[DFT-r2SCAN] orthorhombic Zn₂In₃Ga₉ (space group Immm): density = 6.74 g/cm³
[DFT-r2SCAN] tetragonal SrZnF₄ (space group I4/mcm): density = 4.46 g/cm³
[DFT-r2SCAN] tetragonal Ni₅Pd₄ (space group I4/mmm): density = 10.5 g/cm³
[DFT-r2SCAN] tetragonal La₂Pt₄Ga₃Al (space group P-4m2) (remark: elastically unstable): density = 11 g/cm³
[r²SCAN+rVV10] BaTiAs2 (space group Cmcm) (remark: elastically unstable): density = 5.34 g/cm³
[DFT-r2SCAN] orthorhombic ZnGa₂Sn (space group Cmcm): density = 6.76 g/cm³
[DFT-r2SCAN] monoclinic Sr₂ZnTeO₆ (space group C2/m): density = 6.13 g/cm³
[DFT-r2SCAN] cubic Tb₃Se₄ (space group I-43d): density = 8.02 g/cm³
[r²SCAN+U] quadruple perovskite BiMn₇O₁₂ (space group C2/m): density = 6.24 g/cm³
[r²SCAN+U] RaYCuFeO5 (space group P4mm): density = 7.14 g/cm³, formation energy with spin-orbit coupling = -2.432 eV/atom
[DFT-r2SCAN] Heusler UNi₂In: density = 11.4 g/cm³
[DFT-r2SCAN] C15 LaOs₂ (remark: elastically unstable): density = 15 g/cm³
[DFT-r2SCAN] rhombohedral Pd₃SbO₈ (space group R-3m): density = 5.80 g/cm³
[DFT-r2SCAN] ScZrF6 (space group Fm-3m): density = 2.96 g/cm³
[r²SCAN+U] orthorhombic Pb₂Mn₂O₅ (space group Pnma): density = 8.33 g/cm³
[DFT-r2SCAN] tetragonal ScZr₂Zn (space group P4mm): density = 5.73 g/cm³
[DFT-r2SCAN] CaRuO3 (space group R-3c): density = 5.50 g/cm³
[r²SCAN+U] orthorhombic BaTbMn₂O₆ (space group Cmmm): density = 7.20 g/cm³
[r²SCAN+rVV10] rhombohedral Ba₂Pd₂Al (space group R-3m) (remark: elastically unstable): density = 5.36 g/cm³
[DFT-r2SCAN] K2RhF6 (space group P-3m1) (remark: elastically unstable): density = 3.76 g/cm³
[r²SCAN+U] Ag2NiSnF8 (space group P2/m): density = 5.05 g/cm³
[r²SCAN+rVV10] tetragonal Ag₂AlAsSe₄ (space group I-4): density = 5.08 g/cm³
[r²SCAN+U] monoclinic Ge₂VO₆ (space group C2/c): density = 4.28 g/cm³
[DFT-r2SCAN] La2BiAsO6 (space group Cmc21): density = 6.48 g/cm³
[DFT-r2SCAN] cubic Pd₂ZrGa (space group Fm-3m): density = 9.42 g/cm³
[DFT-r2SCAN] tetragonal MnPt₄CuGa₂ (space group P4/mmm) (remark: elastically unstable): density = 15 g/cm³
[DFT-r2SCAN] rhombohedral La₈CoRh₃ (space group R-3m): density = 6.48 g/cm³
[r²SCAN+rVV10] monoclinic PbBiO₂(NO₃) (space group Cm): density = 7.41 g/cm³
[r²SCAN+rVV10] monoclinic YAgSnTe₃ (space group P2₁/m): density = 6.45 g/cm³
[DFT-r2SCAN] KAgCr2O7 (space group Pnma) (remark: elastically unstable): density = 3.67 g/cm³
[DFT-r2SCAN] orthorhombic Rb₂K₂O(NO₂)₂ (space group Immm): density = 2.61 g/cm³
[r²SCAN+rVV10] BaAg2Se2 (space group P-3m1) (remark: elastically unstable): density = 6.48 g/cm³